Calculated properties

With r²SCAN+rVV10, we obtain for WBaC2 [P21/c] a cell volume per atom of 17 Å³ per atom.
Calculations on SnAlInO4 [Pnma] with r²SCAN+rVV10 yield a cell volume per atom of 16 Å³ per atom.